DFT results

monoclinic zirconium oxide in P21/c, monoclinic, H in an interstitial position neighboring an O self-interstitial, charge 0, spin 1/2, about C1 symmetry, nucleus: Zr with 8 O at 2.06 to 2.36 Å, 4.26 Å from the atom with the most spin; r²SCAN on HSE06 geometries (remark: this charge is never the stable one); ⁹¹Zr quadrupole coupling constant CQ: -28.6 MHz; Voronoi atomic spin population ρ: 0.009 electrons